Crystal, Case, Functional, Remark, "Calculated majority-channel Ta d gap-level centroid, E − E_VBM [eV]", Calculated lower band edge of the majority-channel Ta d gap level with respect to the VBM [eV], "Calculated E_top(Ta d, majority spin, in gap) − E_VBM [eV]", Majority-spin in-gap Ta d level occupation [%], Ta weight of the majority-spin Ta d level in the band gap [%]
"Ta-doped HfS₂ (P3̅m1), 2.08% Ta_Hf, 3.1×10²⁰ cm⁻³", "bulk layered compound, periodic impurities in the neutral charge state, lattice vectors from r2SCAN+rVV10 before doping, SOC off", LAK on r2SCAN+rVV10 geometries, not checked against measurements; its carriers are neither clearly free nor bound, 1.57, 1.41, 1.64, 28, 44